adsorbed BCl3 on a bare β-Ga2O3 (010) surface, coverage 0.73 per nm², intact
functional: RPBE-D3//r²SCAN+rVV10
remark: not checked against measurements; the surface is metastable, as it has a lower form; at best metastable, as a reacted form is lower in r2SCAN+rVV10
adsorption energy (negative if bound): -1.67 eV

amorphous phase of In-Ga-Zn-O with 2:1:2 cation stoichiometry, Zn atom (bonded to 4 O; 2.71 Å from the defect) at an O vacancy (charge +2; the missing O was bonded to 1 Ga and 3 Zn; nearest metals Ga at 2.1 Å, Zn at 2.2 Å, Zn at 2.3 Å, Zn at 2.7 Å and Zn at 3.2 Å)
functional: HSE06 on r²SCAN geometries
remark: such values missed their lab check; a learned potential made the glass; includes a lasting rearrangement of the glass
quadrupole coupling C_Q of ⁶⁷Zn: -31.9 MHz

doubly H-occupied O vacancy in amorphous indium gallium zinc oxide (In:Ga:Zn = 10:1:1)
functional: HISS
remark: a learned potential made the glass; not checked against measurements; a larger cell would probably lower r2SCAN's barrier at most sites
standard deviation over sites of the lowest single-hop barrier (charge 0, from two H on metals to H2): 0.31 eV

the reaction Al(C2H5)(Cp)* → Al(Cp)* + C2H5* on Al/Ir-terminated IrAl(110)
functional: RPBE//rev-vdW-DF2
remark: no saddle, as the path falls straight to the products
energy of the proposed path's top above the adsorbed reactant: 0.93 eV

InGaZnO4 (P2/m), Si on Ga's site next to a vacancy of O, with its cations ordered, on the O site with 1 Ga + 3 In neighbours at a mean 2.15 Å, net spin 0 μB at charge +3 and 1 μB at charge +2
functional: DD-r²SCAN
remark: one charge is never the lowest (negative U); the pair isn't bound at some charges
transition level above valence band (+3/+2): 3.32 eV
transition level below conduction band (+3/+2): 0.76 eV

isolated neutral C–Se diatomic system, lowest electronic state found, spin-unrestricted
functional: scalar-relativistic r²SCAN
net number of unpaired spins (0.4 Å apart): 2
net number of unpaired spins (0.45 Å apart): 2
net number of unpaired spins (0.5 Å apart): 2
net number of unpaired spins (0.6 Å apart): 2
net number of unpaired spins (0.7 Å apart): 2
net number of unpaired spins (0.8 Å apart): 0.00

wurtzite cadmium monosulfide (P63mc, #186), arsenic-for-sulfur substitution
functional: DD-RSH-CAM
distance from the As atom to its nearest neighbour, Cd (charge 0): 2.59 Å
displacement of the As atom from the lattice site (charge 0): 0.08 Å

an extra C atom in amorphous Ru50Ta50, in one cell, at the most stable site, with nearby atoms Ru 2.11, Ta 2.13, Ru 2.15, Ta 2.15, Ta 2.19, Ta 2.26 Å away, without zero-point energy
functional: PBEsol on rescaled r²SCAN geometries
remark: not checked against measurements; a learned potential made the glass
solution energy at the most stable site (per atom, from diamond): -0.85 eV